[rev-vdW-DF2] N* on Al/Ni-terminated NiAl(110), 1.4 N atoms/nm², most stable site: largest shift in a host atom's position = 0.39 angstrom, elastic strain energy stored in the host lattice = 0.55 eV
[PBEsol on r²SCAN geometries] Al interstitial in a-TiO₂, Fermi level at mid-gap (remark: not checked against measurements; a learned potential made the glass): energetically favored charge state = 3 e